First-principles data

Q: What does r2SCAN give for hexagonal Sc2Rh3Ge in P63/mmc?
A: The calculated Eg is 0.0 eV.

Q: What does r2SCAN give for Rb2LiAlF6 in Fm-3m?
A: The bulk elastic modulus is 51 GPa.

Q: What does HSEsol give for tetragonal Rb2CuRhBr6 in I4/m?
A: The calculated Eg is 1.4 eV.

Q: What does r2SCAN give for monoclinic NaBaCoFeO4 in Pc?
A: The average volume per atom is 15 Å3/atom.